- CsKMg2F6 (space group P63/mmc): r2SCAN net magnetization 0.00 μ_B/atom